Formula	Symmetry	Case	lab value	Method	Result
GeSiSe4	P21	-	-	r2SCAN+D4	ΔEf -0.41 eV atom⁻¹
lime (CaO)	-	(100) surface plane	CaO (Fm-3m): mean surface energy = 1.31 J/m² (298 K, surface enthalpy)	r2SCAN+rVV10	surface energy 0.94 J m⁻²
rhombohedral Ba2BiTaO6	-	-	-	HSEsol	ΔEf -2.66 eV atom⁻¹
Ti2TaRe2Au2	I4/mmm	-	-	r²SCAN	E_hull (compound itself excluded from the hull) -15 meV atom⁻¹
tetragonal Ag3Hg2Zn2	I4/mmm, No. 139	-	-	r²SCAN	ΔEf 0.02 eV atom⁻¹
monoclinic Ti5MnC6(131) surface	C2/m, No. 12	slab: large	-	r²SCAN	energy of hydrogen adsorption with the regularized-restored SCAN (r²SCAN) functional -0.50 eV; energy of sulfur adsorption with the regularized-restored SCAN (r²SCAN) functional -1.23 eV; hydrogen adsorption energy minus sulfur adsorption energy with the r2SCAN meta-GGA functional 0.73 eV
NaGd2Os5Si5	P4/nmm	-	-	r²SCAN	cell volume per atom 17.5 Å³/atom
BaAl2Te4	Fddd	(211) surface	-	r2SCAN+rVV10	surface energy 0.44 J m⁻²
orthorhombic LaYSiPoO4	Pbcm, No. 57	-	-	HSE06	calculated E_gap 2.39 eV
orthorhombic Ti7Al13	Pmmm, No. 47	-	-	r²SCAN	magnetic moment 0.02 μB per atom
monoclinic Ba2SrAs2(100) surface	P21/c, No. 14	-	-	r²SCAN	surface energy 0.41 J m⁻²
trigonal Ca3Si2Te6(10-11) surface	P-31c, No. 163	-	-	r²SCAN	surface energy 0.51 J m⁻²
tetragonal FeNiSi4(112) surface	I41/amd, No. 141	-	-	r²SCAN	energy of hydrogen adsorption with the regularized-restored SCAN (r²SCAN) functional -0.58 eV; energy of sulfur adsorption with the regularized-restored SCAN (r²SCAN) functional -1.12 eV; hydrogen adsorption energy minus sulfur adsorption energy with the r2SCAN meta-GGA functional 0.53 eV
monoclinic Cu2Hg2Be3SiTe8	C2, No. 5	-	-	r²SCAN	incompressibility 52 GPa
full-Heusler ScPd2Sn(211) surface	-	-	-	r²SCAN	surface energy 1.36 J m⁻²
CaAl2Te4	R-3m	-	-	r2SCAN+rVV10	interlayer sliding barrier 1.64 meV Å⁻²; interlayer slip barrier (harder-to-shear interface if there are two) 1.64 meV Å⁻²